Calculated properties

crystal & space group & case & functional & E$_{strained}$ − E$_{unstrained}$ [meV per atom] & average in-plane normal stress (+ tensile, − compressive) [GPa] \\
\hline
cubic AlN & No. 216 & +0.8% biaxial strain in the (001) plane & MEAM (force field) & 0.735 & 1.380 \\